Simulation summary

[HSE06 on r2SCAN+rVV10 geometries] substitutional La on the Hf site paired with one oxygen vacancy at the head-to-tail 90° (011) domain wall in Pca2₁ HfO2, a twin that exchanges b and c, by the operation (a,c,b), charge +1, defect at (0, 0, 0) and (0.25, -0.25, -0.25) of the non-polar parent's cell, 3-fold O site, one defect per 74 Å² of wall (remark: not checked against measurements; the periodic cell distorts the wall's potential step; uncorrected for its images' field, which can attract the wall): size of its energy difference between the two domains = 0.001 eV
[HSE06 on r2SCAN+rVV10 geometries] a vacancy of O at the 180° domain wall on (010) in polar orthorhombic (Pca21) Hf0.5Zr0.5O2, with the tetragonal pattern kept and the polar layers in register, cations ordered in planes that alternate along c, at +1% biaxial strain across the polar axis, charge +2, defect at (0.25, 0.75, 0.25) of the non-polar parent's cell, 3-fold O site, one defect per 53 Å² of wall (remark: not checked against measurements; the periodic cell distorts the wall's potential step; uncorrected for its images' field, which can attract the wall): size of its energy difference between the two domains = 0.012 eV
[r2SCAN+rVV10] Y on the Hf sublattice paired with a missing O atom at the 180° ferroelectric domain wall on (010) in polar orthorhombic (Pca2₁) Hf0.5Zr0.5O2, with the tetragonal pattern reversed and the polar layers in register, which is locally Pbca, cations ordered in planes that alternate along c, charge +1, defect at (0, 0, 0) and (-0.25, -0.25, 0.25) of the non-polar parent's cell, 3-fold O site, one defect per 53 Å² of wall (remark: not checked against measurements; uncorrected for its images' field, which can attract the wall; the defect changes its form as the wall passes): size of its energy difference between the two domains = 0.000 eV
[PBEsol on r2SCAN+rVV10 geometries] Al on the Zr sublattice paired with a missing O atom at the 180° ferroelectric domain wall on (100) in polar orthorhombic (Pca2₁) ZrO2, for a complex in the +1 charge state at (0, 0, 0) and (0.25, -0.25, 0.25) of the nonpolar parent cell, one per 51 Å² of wall, 3-fold oxygen site, tetragonal distortion unreversed, polar layers in registry (remark: not checked against measurements; the defect partly reverses its neighbours; uncorrected for its images' field, which can attract the wall): size of its energy difference between the two domains = 0.228 eV
[PBEsol on r2SCAN+rVV10 geometries] Y on the Hf sublattice paired with a missing O atom at the 180° ferroelectric domain wall on (100) in polar orthorhombic (Pca2₁) HfO2, for a complex in the +1 charge state at (0.5, 0, 0.5) and (0.25, -0.25, 0.25) of the nonpolar parent cell, one per 51 Å² of wall, 3-fold oxygen site, tetragonal distortion unreversed, polar layers in registry (remark: not checked against measurements; uncorrected for its images' field, which can attract the wall): size of its energy difference between the two domains = 0.226 eV
[HSE06 on r2SCAN+rVV10 geometries] Al on the Hf sublattice paired with a missing O atom at the 180° ferroelectric domain wall on (100) in polar orthorhombic (Pca2₁) HfO2, with the tetragonal pattern reversed and the polar layers in register, charge +1, defect at (0, 0, 0) and (-0.25, -0.25, -0.25) of the non-polar parent's cell, 3-fold O site, one defect per 51 Å² of wall (remark: not checked against measurements; the defect partly reverses its neighbours; uncorrected for its images' field, which can attract the wall; the defect changes its form as the wall passes): size of its energy difference between the two domains = 0.036 eV
[r2SCAN+rVV10] substitutional Sr_Hf defect at the (010) 180° domain wall of Pca2_1 HfO2, DW type: tetragonal pattern conserved with no polar-layer offset, charge: -2, defect position in nonpolar parent cell: (0, 0, 0), DW area per defect: 53 Å² (remark: not checked against measurements; uncorrected for its images' field, which can attract the wall): size of its energy difference between the two domains = 0.000 eV
[HSE06 on r2SCAN+rVV10 geometries] Al_Hf point defect in Pca21-Hf0.5Zr0.5O2, located at the 90° domain wall (head-to-tail configuration, wall plane (011)), a twin that exchanges b and c, by the operation (a,c,b), cations ordered in planes that alternate along a, charge -1, defect at (0, 0, 0) of the non-polar parent's cell, one defect per 75 Å² of wall (remark: not checked against measurements; the periodic cell distorts the wall's potential step; uncorrected for its images' field, which can attract the wall): size of its energy difference between the two domains = 0.001 eV
[r2SCAN+rVV10] wurtzite AlN with Sr replacing Al at the 180° domain wall on (11-20), armchair inversion domain boundary, charge state -1, one defect per 107 Å² of wall area (remark: not checked against measurements; uncorrected for its images' field, which can attract the wall): size of its energy difference between the two domains = 0.000 eV
[LDA on r2SCAN+rVV10 geometries] Ce in place of Hf at the 180° domain wall on (100) in polar orthorhombic (Pca21) HfO2, with the tetragonal pattern kept and the polar layers in register, charge 0, defect at (0, 0, 0) of the non-polar parent's cell, one defect per 51 Å² of wall (remark: not checked against measurements): size of its energy difference between the two domains = 0.003 eV
[PBEsol on r2SCAN+rVV10 geometries] substitutional F_O defect at the (100) 180° domain wall of Pca2_1 HfO2, with the tetragonal pattern reversed and the polar layers in register, charge +1, defect at (0.25, 0.75, 0.25) of the non-polar parent's cell, 3-fold O site, one defect per 51 Å² of wall (remark: not checked against measurements; uncorrected for its images' field, which can attract the wall): size of its energy difference between the two domains = 0.001 eV
[PBEsol on r2SCAN+rVV10 geometries] Zr in place of Hf at the 180° domain wall on (100) in polar orthorhombic (Pca21) HfO2, with the tetragonal pattern kept and the polar layers in register, charge 0, defect at (0, 0, 0) of the non-polar parent's cell, one defect per 51 Å² of wall (remark: not checked against measurements): size of its energy difference between the two domains = 0.000 eV
[HSE06 on r2SCAN+rVV10 geometries] Y on the Zr sublattice paired with a missing O atom at the 180° ferroelectric domain wall on (010) in polar orthorhombic (Pca2₁) ZrO2, for a complex in the +1 charge state at (0, 0, 0) and (0.25, -0.25, 0.25) of the nonpolar parent cell, one per 54 Å² of wall, 3-fold oxygen site, tetragonal distortion unreversed, polar layers in registry (remark: not checked against measurements; the defect's form is only metastable; uncorrected for its images' field, which can attract the wall): size of its energy difference between the two domains = 0.033 eV
[r2SCAN+rVV10] substitutional N_O defect at the (010) 180° domain wall of Pca2_1 Hf0.5Zr0.5O2, with the tetragonal pattern kept and the polar layers in register, cations ordered in planes that alternate along c, at -2% biaxial strain across the polar axis, charge -1, defect at (0.25, 0.75, 0.25) of the non-polar parent's cell, 3-fold O site, one defect per 53 Å² of wall (remark: not checked against measurements; the periodic cell distorts the wall's potential step; uncorrected for its images' field, which can attract the wall): size of its energy difference between the two domains = 0.074 eV
[HSE06 on r2SCAN+rVV10 geometries] Si on the Hf sublattice paired with a missing O atom at the 180° ferroelectric domain wall on (010) in polar orthorhombic (Pca2₁) Hf0.5Zr0.5O2, tetragonal displacement pattern kept, polar layers unshifted, cations ordered on alternate (001) planes, 0 charge state, defect at (x, y, z) = (0, 0, 0) and (0.25, -0.25, 0.25) of the nonpolar parent cell, 3-fold O site, areal defect density 1/(53 Å²) on the wall (remark: not checked against measurements; the defect partly reverses its neighbours): size of its energy difference between the two domains = 0.327 eV
[LDA on r2SCAN+rVV10 geometries] a vacancy of O at the 180° domain wall on (010) in polar orthorhombic (Pca21) HfO2, with the tetragonal pattern kept and the polar layers in register, charge +1, defect at (0.25, 0.75, 0.25) of the non-polar parent's cell, 3-fold O site, one defect per 53 Å² of wall (remark: not checked against measurements; uncorrected for its images' field, which can attract the wall): size of its energy difference between the two domains = 0.005 eV
[r2SCAN+rVV10] La on the Hf sublattice paired with a missing O atom at the 180° ferroelectric domain wall on (100) in polar orthorhombic (Pca2₁) Hf0.5Zr0.5O2, tetragonal displacement pattern kept, polar layers unshifted, cations ordered on alternate (001) planes, +1 charge state, defect at (x, y, z) = (0, 0, 0) and (0.25, -0.25, 0.25) of the nonpolar parent cell, 3-fold O site, areal defect density 1/(51 Å²) on the wall (remark: not checked against measurements; the defect changes its form as the wall passes; the defect's form is only metastable; uncorrected for its images' field, which can attract the wall): size of its energy difference between the two domains = 0.516 eV
[r2SCAN+rVV10] O vacancy at the 180° domain boundary on the (100) plane in polar Pca2₁ ZrO2, no sign change of the tetragonal X2⁻ mode, polar layers in register, net charge +2, defect at fractional position (0.25, 0.75, 0.25) of the nonpolar parent, O site with CN = 3, wall area 51 Å² per defect (remark: not checked against measurements; the defect changes its form as the wall passes; uncorrected for its images' field, which can attract the wall): size of its energy difference between the two domains = 0.008 eV
[HSE06 on r2SCAN+rVV10 geometries] substitutional La_Zr defect at the (100) 180° domain wall of Pca2_1 ZrO2, DW type: tetragonal pattern conserved with no polar-layer offset, charge: -1, defect position in nonpolar parent cell: (0, 0, 0), DW area per defect: 51 Å² (remark: not checked against measurements; uncorrected for its images' field, which can attract the wall): size of its energy difference between the two domains = 0.006 eV
[HSE06 on r2SCAN+rVV10 geometries] Ta in place of Hf paired with N in place of O at the 180° domain wall on (010) in polar orthorhombic (Pca21) Hf0.5Zr0.5O2, tetragonal displacement pattern kept, polar layers unshifted, cations ordered on alternate (001) planes, 0 charge state, defect at (x, y, z) = (0, 0, 0) and (0.25, -0.25, 0.25) of the nonpolar parent cell, 3-fold O site, areal defect density 1/(53 Å²) on the wall (remark: not checked against measurements): size of its energy difference between the two domains = 0.411 eV
[r2SCAN+rVV10] Si in place of Zr at the 180° domain wall on (010) in polar orthorhombic (Pca21) ZrO2, with the tetragonal pattern kept and the polar layers in register, charge 0, defect at (0, 0, 0) of the non-polar parent's cell, one defect per 54 Å² of wall (remark: not checked against measurements; the defect partly reverses its neighbours): size of its energy difference between the two domains = 0.000 eV
[LDA on r2SCAN+rVV10 geometries] N in place of O at the 180° domain wall on (100) in polar orthorhombic (Pca21) HfO2, with the tetragonal pattern kept and the polar layers in register, charge -1, defect at (0.25, 0.75, 0.25) of the non-polar parent's cell, 3-fold O site, one defect per 51 Å² of wall (remark: not checked against measurements; uncorrected for its images' field, which can attract the wall): size of its energy difference between the two domains = 0.004 eV
[LDA on r2SCAN+rVV10 geometries] Mn substituting for Ti with an associated O vacancy at the (100) 180° domain wall in the tetragonal phase of PbTiO3, with a and b clamped to SrTiO3, charge 0, defect at (0.5, 0.5, 0.5) and (0.5, 0.5, 0) of the non-polar parent's cell, one defect per 65 Å² of wall (remark: not checked against measurements; the defect partly reverses its neighbours): size of its energy difference between the two domains = 0.199 eV
[PBEsol on r2SCAN+rVV10 geometries] Si_Hf point defect in Pca21-HfO2, located at the 90° domain wall (head-to-tail configuration, wall plane (011)), b–c exchange twin via (a,c,b), q = 0, defect at x = 0, y = 0, z = 0 in the non-polar parent cell, areal defect density on the wall 1/(74 Å²) (remark: not checked against measurements): size of its energy difference between the two domains = 0.001 eV